Calculated properties

## Ti5Cu [Cmmm]
PET-MAD-S 1.6 (machine-learned potential) results
formation energy: 0.02 eV per atom

## hexagonal Cd2HgS3 [P63mc, #186]
r2SCAN+D4 results
formation energy: -0.66 eV per atom

## hexagonal Zr2TiN [P63/mmc, #194]
DFT-PBEsol results
formation energy: -0.90 eV per atom

## cubic ZrAuIn [F-43m, #216]
rSCAN results
remark: doubtful: it includes the strain energy of another functional's geometry
formation energy: -0.59 eV per atom

## orthorhombic CaZn2 [Imma, #74]
optB88-vdW results
remark: doubtful: it includes the strain energy of another functional's geometry
formation energy: -0.37 eV per atom
experiment: formation enthalpy -22.5 kcal/mol (298 K)

## tetragonal Fe2Co2PtNi [P4/mmm, #123]
DFT-HSE06 results
formation energy: -0.32 eV per atom

## tetragonal LaZrBi [P4/nmm, #129]
DFT-HSE06 results
formation energy: -0.76 eV per atom

## CuAgZnGeS4 [I-4]
DFT-HSE06 results
remark: doubtful: it includes the strain energy of another functional's geometry
formation energy: -0.50 eV per atom

## tetragonal MgCd2HgSe4 [I-42m, #121]
DFT (LDA) results
formation energy: -0.62 eV per atom

## rhombohedral Hf3NbN3 [R3m, #160]
r2SCAN+D3(BJ)-ATM results
formation energy: -1.46 eV per atom

## monoclinic barium pernitride (BaN2) [C2/c, #15]
GAM results
formation energy: -0.38 eV per atom
experiment: formation enthalpy -41 kcal/mol (298 K)

## monoclinic MgZnHgO3 [P2/m, #10]
DFT-HSE06 results
formation energy: -1.46 eV per atom

## trigonal Sn2TeS6 [P-31m, #162]
MS0 results
remark: doubtful: it includes the strain energy of another functional's geometry
formation energy: -0.24 eV per atom

## orthorhombic Y2PdAuAl4 [Amm2, #38]
PET-OMat-S (machine-learned potential) results
formation energy: -0.75 eV per atom

## tetragonal AlYSn2 [I4/mmm, #139]
optB88-vdW results
remark: doubtful: it includes the strain energy of another functional's geometry
formation energy: -0.33 eV per atom

## AgAsSe [P-3m1]
DFT-r2SCAN results
formation energy: 0.05 eV per atom

## LiSbS [P21/m]
optB88-vdW results
formation energy: -0.85 eV per atom

## Tl2CdF4 [I4/mmm]
DFT (LDA) results
formation energy: -1.95 eV per atom

## orthorhombic Al3InSb2Bi2 [Fmm2, #42]
PET-OMat-S (machine-learned potential) results
formation energy: -0.02 eV per atom

## tetragonal NdFeSi3 [I4mm, #107]
DFT-PBEsol results
formation energy: -0.69 eV per atom

## orthorhombic Rb4PdPtH4 [Cmmm, #65]
DFT (LDA) results
remark: doubtful: it includes the strain energy of another functional's geometry
formation energy: -0.31 eV per atom

## IrPtNi2Si2 [P4mm]
DFT-r2SCAN results
formation energy: -0.59 eV per atom

## monoclinic Pt3S2Se4 [Cm, #8]
DFT-r2SCAN results
remark: doubtful: it includes the strain energy of another functional's geometry
formation energy: -0.45 eV per atom

## Zr3Ag [Pm-3n]
DFT-r2SCAN results
formation energy: -0.02 eV per atom